Simulation summary

r2SCAN gives LiAgCrO4 [I-4] (remark: doubtful) a hole mass (harmonic mean over directions) of 8.115 m_e.
HSE06 gives trigonal Sn₃HfS₃Se₅ [P3m1, trigonal] ((0001) biaxial strain, ε = +2%) a calculated band gap of 1.37 eV.
WC gives monoclinic BaVI₄ (barium vanadium iodide) [P2/m, monoclinic] (magnetic ordering: UUD) a magnetic moment of 0.17 μB per atom.
PBEsol predicts that orthorhombic CaPdAg intermetallic [Imma, orthorhombic] has a density of 7.194 g/cm³, a mean distance to the nearest neighbour of 2.887 Å, a lattice constant a of 5.433 Å, a lattice constant b of 5.584 Å, a lattice constant c of 7.741 Å and a mean distance from the Ag site to its 6 nearest neighbours of 2.736 Å.
r2SCAN predicts that TaMnRh6 [P4/mmm] (remark: doubtful) has a formation energy of -0.43 eV per atom.
PBEsol gives MgHfO3 [P4mm] a static dielectric constant of 28.5.
HSE06 gives Pd2NiSn4 [R-3m] (+1.5% uniaxial strain along [1-100]) a calculated band gap of 0.00 eV.
r2SCAN predicts that cubic SrCu₃Ge₄O₁₂ [Im3̄, cubic] ((001) biaxial strain, ε = -1%) has a magnetic moment of 0.15 μB per atom.
PBEsol predicts that tetragonal Ni₅Co₂Sn intermetallic [I4/mmm, tetragonal] has an elastic constant C13 of 169.2 GPa, an elastic constant C33 of 272.1 GPa, an elastic constant C44 of 113.3 GPa, a largest spin moment on one atom of 1.717 μB and a Poisson's ratio (Hill average) of 0.313.
HSE06 gives Nb2Co [I4/mcm] a calculated band gap of 0.00 eV.
Measurements on unstrained MgSe (phase not stated) find a refractive index of 2.42 (at 589 nm). HSE06+BSE gives zinc blende magnesium selenide [F4̄3m, cubic] ((001) biaxial strain, ε = -1.5%) a reflectance at 589 nm of 17.57 % and a refractive index at 589 nm of 2.444.
PBEsol gives rhombohedral CaCoNi₂Ga₄ intermetallic [R3̄m, rhombohedral] ((101̄0) biaxial strain, ε = +0.75%) a density of states within about 0.2 eV of the Fermi level of 0.539 states/eV per atom, an energy relative to the unstrained cell of 0.519 meV/atom and a mean in-plane stress, positive in tension of 0.958 GPa.
PET-OMat-S (machine-learned potential) predicts that rhombohedral Sr₂Cu₂Al intermetallic [R3̄m, rhombohedral] ((0001) biaxial strain, ε = +2.4%) has a volume of 30.7 Å³ per atom.
AK13 predicts that triclinic C₁₈H₂₄N₂O₄ [P1̄, triclinic] (P = 1 GPa) has a hole mass (harmonic mean over directions) of 2.160 m_e.
OFR2 gives Ge2Sn4Se5Te [P3m1] a formation energy of -0.31 eV per atom.
HSE06 predicts that wurtzite zinc polonide (+3% biaxial (0001) strain at constant perpendicular cell length) has a calculated smallest direct gap of 0.241 eV, an energy relative to the unstrained cell of 16.35 meV/atom and a mean in-plane stress, positive in tension of 2.895 GPa.
AM05 predicts that tetragonal Sr₃Sc₂O₅Te [P4/mmm, tetragonal] has a calculated band gap of 2.29 eV.
PET-OMat-S (machine-learned potential) gives orthorhombic La₃Cu intermetallic [Imm2, orthorhombic] a volume of 30.6 Å³ per atom.
r2SCAN predicts that Ti5Mo4 [P-3m1] (-1.2% biaxial strain in the (10-10) plane) has a volume of 15.9 Å³ per atom.
PBEsol predicts that trigonal Ta₂CN [P3̄m1, trigonal] has a volume of 10.7 Å³ per atom.
PBEsol+D3(BJ) predicts that an atomically thin sheet of tin(IV) sulfide (biaxial strain ε∥ = +1%) has an electron affinity of 5.25 eV.
BEEF-vdW gives RhSBr [P3m1] a volume of 22.7 Å³ per atom.
r2SCAN+rVV10 gives trigonal Ru₂CoCu₅ intermetallic [P3m1, trigonal] (remark: doubtful: it includes the strain energy of another functional's geometry) a formation energy of 0.18 eV per atom.
rev-vdW-DF2 gives Sb3AsSe3 [R-3m] (on the lattice of Sb3AsTe3) a density of states within about 0.4 eV of the Fermi level of 0.203 states/eV per atom.